With PBEsol, we obtain for Al₄Sb₃Se (No. 25) (same cell size and shape as Sc₄Sb₃Se) a N(E) within ~0.2 eV of EF of 0.381 states/eV per atom. With B1WC, we obtain for In₃AlSbAs₃ (No. 6) a calculated direct band gap of 0.260 eV. Calculations on intermetallic SrCd₄ (No. 139) with HSE06 yield a calculated energy gap of 0.00 eV. With r²SCAN, we obtain for Sc₄PAsBi₂ (No. 10) (+5.4% shear, axes [010] and [001]) a lowest q = 0 optical phonon frequency ν_opt (minus sign if imaginary) of 69.40 1/cm. Calculations on InNa₃I₂Cl₄ (No. 2) (under biaxial strain of +2% in the (001) plane) with PBEsol yield a calculated energy gap of 2.01 eV. Calculations on ordered Ga₀.₅Al₀.₅N (No. 160) ([112̄0] axis strained uniaxially by -1%) with r²SCAN yield a mean transverse normal strain of 0.234 %. Calculations on stibnite Sb₂S₃ with PET-OMat-S+D3(BJ) (machine-learned potential) yield a lowest q = 0 optical phonon frequency ν_opt (minus sign if imaginary) of 28.13 1/cm. Calculations on zinc manganese telluride (ZnMn₃Te₄) (No. 160) with HSE12s (remark: not the ground state) yield a net spin moment of 1.88 μ_B/atom.